| crystal | space group | case | functional | remark | directionally averaged hole effective mass (harmonic mean) [m0] |
|---|---|---|---|---|---|
| Ag4Ge2S4TeSe | No. 8 | ε_biax = -1% in the (001) plane | PBEsol | doubtful | 0.685 |